Computed values

## thermal ALD of Mo on Mo(110) from MoH2(EtCp)2, then HI, then H2, doses: 10 Pa for 2 s then 100 Pa for 10 s then 100 Pa for 10 s, with 5 s purges
a mean-field microkinetic model on optB88-vdW//rev-vdW-DF2 (worse than guessing on published processes) results
remark: this model missed its lab check; the precursor already loosens a ligand as it lands; the model has no sink for the precursor's carbon, so any that stays limits growth; no growth of Mo, with solid C favoured; that may be false, as this functional puts deposition too far uphill
net growth per cycle (GPC) of Mo at 300 °C: 0.00 atoms/nm²
net growth per cycle (GPC) of Mo at 400 °C: 0.00 atoms/nm²